DFT results

## Si(100)-(2×1), with one OH and one H on each dimer, and every OH on the same side of the row, then modified (OH replaced by Cl: 3.4 per nm²), recoil ejection of SiCl from the surface, kick along the outward normal to the group SiCl as a whole, which has 3 Si-Si bonds to the surface and whose Si lies 1.95 Å below the highest atom, 1.18 nm² cell at 0 K, one trajectory after a recoil of 10.19 eV
r2SCAN molecular dynamics results
SiCl kinetic energy perpendicular to the surface at 109.17 fs: 1.09 eV
SiCl kinetic energy perpendicular to the surface at 139.97 fs: 0.84 eV